First-principles data

WSSe, neutral S-on-Se antisite in a sheet, 36-atom cell; DFT (LDA) (remark: doubtful); electron affinity 3.73 eV
Ga2Al3P2As3 [Imm2, No. 44], (100) slab, 6.0 Å thick film; DFT-PBE; theoretical Eg (direct) 0.671 eV
Hf2TiSnO8 [Immm, No. 71], neutral titanium-on-hafnium antisite defect (TiHf), simulation box of 24 atoms; hybrid DFT (HSE06); theoretical max. energy gap near EF 3.432 eV; theoretical highest occupied to lowest unoccupied eigenvalue gap 3.432 eV
GeSi3 [Pmn21, No. 31], (110) slab, hydrogen-terminated film, 10.4 Å thick; DFT (r2SCAN); theoretical band-gap energy 1.58 eV